First-principles data

body-centered cubic Ir by DFT-PBE (remark: doubtful) → net magnetization 0.48 μB/atom